Simulation summary

Q: What does r²SCAN+U give for the (001) surface of K2NiO2 (I4/mmm) (ending in K over O)?
A: The Ni magnetic moment (topmost sites, within atomic spheres) is 1.36 μ_B.

Task: estimate the hybrid DFT (HSE06) result for the (001) facet of Sr$_{3}$Ta$_{2}$O$_{8}$ (strontium tantalum oxide) (No. 15) (outermost layer a half-occupied layer of Sr, subsurface O, O, Ta, O, O, Sr, O, O, Ta, O, O, 2 Sr and O, from the bulk band edges).
Answer: IP 6.97 eV

Task: estimate the hybrid DFT (HSE06) result for tetragonal Sr2NdCu2NbO8(116) surface (I4/mcm) (a half-occupied layer of O termination above 2 O, from the bulk band edges) (remark: 4f levels left out).
Answer: IP 6.49 eV

Q: What does r²SCAN with HSE06 band edges give for an arsenic monovacancy in alpha-BaZn$_{2}$As$_{2}$ (No. 62) (site 4c at 0.35 0.25 0.04) (remark: further charges may be stable)?
A: The emission linewidth at room temperature for hole capture by the -2 charge state is 0.27 eV.

Q: What does DD-RSH-CAM give for an oxygen monovacancy in HfZrO$_{4}$ (hafnium zirconium oxide) (No. 2) (site 2i at 0.43 0.17 0.34) (remark: further charges may be stable)?
A: The emission linewidth at room temperature for hole capture by the +1 charge state is 0.67 eV.

Task: estimate the DFT (r2SCAN) result for the (01-1) facet of Rb$_{4}$CuSi$_{2}$O$_{7}$ (No. 2) (outermost layer O, subsurface Rb).
Answer: Cu magnetic moment (topmost sites, within atomic spheres) 0.61 μ_B

Task: estimate the DFT (r2SCAN) result for the (001) surface of BeAlSiO4(OH) (P21/c) (ending in H over half a plane of O, BeO (out of BeSiO2), half a plane of Al, SiO (out of BeSiO2), half a plane of O, O and H).
Answer: filled surface-state level above E$_{v}$ 0.75 eV, depth of empty surface states below the conduction band minimum 1.84 eV and isotropic part of the surface stress tensor (positive for tension) -0.3 N/m

Q: What does r²SCAN+U give for the (01-12) surface of Ba2NiTeO6 (R-3m) (ending in Ba over O, from the bulk band edges)?
A: The IP is 4.66 eV.